Heusler Ru2TiSi(110) surface, film thickness 10.5 Å
functional: HISS
work function Φ: 4.23 eV

IrScLiSb(110) surface (space group F-43m), film thickness 4.5 Å
functional: r2SCAN+D3(BJ)-ATM
work function Φ: 2.56 eV

SnCuPd4(010) surface (space group C2/m), film thickness 12.9 Å
functional: AM05
work function Φ: 4.37 eV

Rh5Ge3(100) surface (space group Pbam), film thickness 5.4 Å
functional: PBEsol
work function Φ: 4.64 eV

AuPtFe2, (110) film, thickness ~8 Å, Cu replacing the outermost Au atoms
functional: PBEsol
work function Φ: 4.76 eV

HfAuAl (space group P63/mmc), (11-20) surface, 6.7 Å film
functional: PBEsol
work function Φ: 4.69 eV

TiS2, Bi substituting for S in a sheet, 1 in 24
functional: HSE06
remark: doubtful: the cell isn't fully relaxed
work function Φ: 5.39 eV

SnNbHf2S8 (space group P2/m), sheet, 1-layer-thick film
functional: TM
work function Φ: 5.49 eV

Ni5Pt6Co(010) surface (space group Cmmm), film thickness 17.1 Å
functional: r2SCAN
work function Φ: 5.22 eV

Ag9Cu (space group P4/m), (110) surface, 13.5 Å film
functional: LDA
work function Φ: 4.23 eV

AlZnRhIr(110) surface (space group F-43m), film thickness 8.4 Å
functional: optB88-vdW
work function Φ: 5.00 eV

RuCr3(110) surface (space group P4/mmm), film thickness 8.0 Å
functional: r2SCAN
remark: doubtful
work function Φ: 4.71 eV